DFT results

An F atom (bonded to Xe) of intact adsorbed XeF2 on amorphous HfO$_{2}$ bearing 6.7 fluorine atoms per square nanometer (coverage 0.84 per nm²) was studied in r2SCAN ΔSCF on r2SCAN+rVV10 geometries (remark: its lab check passed, but had no case like this; one small patch, and a learned potential made the glass; the surface is metastable, as it has a lower form; at best metastable, as a reacted form is lower; less sure, as electrons probably drifted into a level that the hole pulls down), where its core-level F 1s binding energy (from the vacuum level of the adsorbate-free surface, calibrated to one measured line) equals 690.87 eV.